{"formula": "InPd6La", "sg": "No. 123", "case": "Sn incorporated on the In sublattice, substitution level 1/4", "xc": "optB88-vdW", "remark": "doubtful: it includes the strain energy of another functional's geometry", "substitution energy E_sub [eV]": 0.2}
{"formula": "La3RhAl3Ge2", "sg": "P-62m", "case": "(10-10) surface, 18.7 Å film", "xc": "HISS", "electronic density of states near the Fermi level (within about 0.2 eV) [states/eV per atom]": 0.343}
{"formula": "Al4In3AuBa2", "sg": "No. 115", "case": "neutral N interstitial, calculated in a cell of 30 atoms", "xc": "r2SCAN", "electronic density of states near the Fermi level (within about 0.4 eV) [states/eV per atom]": 0.332}
{"formula": "SeS2", "sg": "No. 1", "case": "I incorporated on the S sublattice (site 1 of 4), with 6.25% iodine", "xc": "HSE06+D3(BJ)", "computed width of the largest electronic gap close to EF [eV]": 1.406, "computed energy separation between the highest filled and lowest empty states [eV]": 1.406, "net μ_spin per cell [μ_B]": 1, "max. atomic spin moment ms [μ_B]": 0.340}